First-principles data

1. [Co(NH3)3(H2O)3]3+ (solvent: water), octahedral, singlet: B3LYP-D4/C-PCM with no outer waters (remark: a species may have a lower form) bond length from Co to ammonia 1.925 Å, bond length from Co to water 1.974 Å
2. [Co(NH3)6]3+ (solvent: water), octahedral, singlet: B3LYP-D4/C-PCM with no outer waters bond length from Co to ammonia 1.977 Å